First-principles data

crystal; space group; theory; result
BaMnS2; #63; r2SCAN+rVV10; "average phonon frequency of the Ba atoms 85 cm^-1; average phonon frequency of the Mn atoms 176 cm^-1; average phonon frequency of the S atoms 211 cm^-1"
La2(C3H2O6)3·6H2O; #155; r2SCAN+rVV10; "average phonon frequency of the La atoms 141 cm^-1; average phonon frequency of the H atoms 1664 cm^-1; average phonon frequency of the C atoms 961 cm^-1; average phonon frequency of the O atoms 478 cm^-1"